Calculations on Ga4C (Pm-3m) with MACE-MPA-0 (machine-learned potential) yield a lowest ω_opt(Γ) (< 0 if imaginary) of -71.21 1/cm.

With DFT-PBEsol, we obtain for In2GaSb3 (I-4m2) a lowest ω_opt(Γ) (< 0 if imaginary) of 34.80 1/cm.

Calculations on Nb2CTi (R-3m) with SevenNet-0 (machine-learned potential) yield a lowest ω_opt(Γ) (< 0 if imaginary) of 76.43 1/cm.

Calculations on CaPd2As2 (I4/mmm) (biaxial ε∥ = -3%, (001) plane) with DFT-r2SCAN yield a lowest ω_opt(Γ) (< 0 if imaginary) of 55.09 1/cm.

With DFT-PBEsol, we obtain for In2AlP2Sb (Imm2) a lowest ω_opt(Γ) (< 0 if imaginary) of 50.17 1/cm.

Calculations on AsAlNSb (P3m1) (cell parameters taken from InAlNSb) with DFT-PBEsol yield a lowest ω_opt(Γ) (< 0 if imaginary) of 66.21 1/cm.

Calculations on half-Heusler LuAuSn (P = 3 GPa) with DFT-PBE yield a lowest ω_opt(Γ) (< 0 if imaginary) of 132.8 1/cm.

Calculations on Ba3ZrNb2O9 (P4/mmm) with SevenNet-l3i5 (machine-learned potential) yield a lowest ω_opt(Γ) (< 0 if imaginary) of 64.63 1/cm.

Calculations on C2Si (P3m1) (-3.6% biaxial strain in the (0001) plane) with Tersoff (force field) yield a lowest ω_opt(Γ) (< 0 if imaginary) of 260.2 1/cm.

Calculations on K2VNbO6 (Fm-3m) with MACE-MPA-0 (machine-learned potential) yield a lowest ω_opt(Γ) (< 0 if imaginary) of -296.5 1/cm.

With DFT-PBE, we obtain for hcp Cu (P63/mmc) (+2% uniaxial strain along [11-20]) a lowest ω_opt(Γ) (< 0 if imaginary) of 102.0 1/cm.

Calculations on Ge2Si (I-4m2) (+1% biaxial strain in the (001) plane) with Tersoff (force field) yield a lowest ω_opt(Γ) (< 0 if imaginary) of 134.9 1/cm.

With DFT-PBEsol, we obtain for nickeline (NiAs) (P63/mmc) a lowest ω_opt(Γ) (< 0 if imaginary) of 123.1 1/cm.

Calculations on HfNiGe (F-43m) (+2% biaxial strain in the (001) plane) with DFT-PBE yield a lowest ω_opt(Γ) (< 0 if imaginary) of 173.8 1/cm.

Calculations on ordered InP0.25As0.75 (R3m) with GFN1-xTB (tight binding) yield a lowest ω_opt(Γ) (< 0 if imaginary) of 10.03 1/cm.

Calculations on YAl2N3 (Cmcm) with DFT-PBE yield a lowest ω_opt(Γ) (< 0 if imaginary) of -273.4 1/cm.

Calculations on antiperovskite Li3OCl (biaxial ε∥ = +0.75%, (111) plane) with DFT-PBEsol yield a lowest ω_opt(Γ) (< 0 if imaginary) of 143.1 1/cm and an average electronic part of the relative permittivity of 3.233.

With PET-OMAD-S (machine-learned potential), we obtain for Ba3In2O5F2 (I4/mmm) a lowest ω_opt(Γ) (< 0 if imaginary) of 38.72 1/cm.

Calculations on FeMn3 (Pm-3m) with DFT-r2SCAN (remark: doubtful) yield a lowest ω_opt(Γ) (< 0 if imaginary) of 162.7 1/cm.

With PET-MAD-S 1.6 (machine-learned potential), we obtain for MgAuF3 (Pm-3m) a lowest ω_opt(Γ) (< 0 if imaginary) of 91.06 1/cm.

With MACE-MPA-0 (machine-learned potential), we obtain for zinc-blende SiGe (F-43m) (+0.5% biaxial strain in the (001) plane) a lowest ω_opt(Γ) (< 0 if imaginary) of 311.5 1/cm.

Calculations on K2LaAlTe4 (C2/m) with DFT-PBE yield a lowest ω_opt(Γ) (< 0 if imaginary) of 40.91 1/cm.

Calculations on ordered Cd0.5Zn0.5S0.5Se0.5 (Pmm2) (biaxial ε∥ = +0.75%, (100) plane) with Stillinger-Weber (force field) yield a lowest ω_opt(Γ) (< 0 if imaginary) of 126.4 1/cm.

With MACE-MPA-0 (machine-learned potential), we obtain for ZnPbSe2 (P4mm) a lowest ω_opt(Γ) (< 0 if imaginary) of 41.45 1/cm.

Calculations on rock-salt HfC (Fm-3m) (biaxial ε∥ = -3%, (001) plane) with PET-OMat-S (machine-learned potential) yield a lowest ω_opt(Γ) (< 0 if imaginary) of 332.1 1/cm.

With PET-OMat-S (machine-learned potential), we obtain for ZrTaSiGe (Pmn2_1) a lowest ω_opt(Γ) (< 0 if imaginary) of 58.74 1/cm.

With DFT-r2SCAN, we obtain for Ti4CN3 (Pm-3m) (P = 5 GPa) a lowest ω_opt(Γ) (< 0 if imaginary) of 283.5 1/cm.

With DFT (LDA), we obtain for Ga2AlP2Sb (Imm2) a lowest ω_opt(Γ) (< 0 if imaginary) of 68.56 1/cm.

With rigid-ion Morse (force field), we obtain for Cu2O (Pn-3m) (-1.5% uniaxial strain along [111]) a lowest ω_opt(Γ) (< 0 if imaginary) of -41.97 1/cm.

With PET-MAD-S 1.6 (machine-learned potential), we obtain for WGeSi (I4mm) a lowest ω_opt(Γ) (< 0 if imaginary) of 187.9 1/cm.

Calculations on ordered K0.5Na3.5B2O5 (P1) with MACE-MPA-0 (machine-learned potential) yield a lowest ω_opt(Γ) (< 0 if imaginary) of 71.88 1/cm.

Calculations on InS (P-6m2) with SevenNet-0+D3(BJ) (machine-learned potential) yield a lowest ω_opt(Γ) (< 0 if imaginary) of 20.85 1/cm.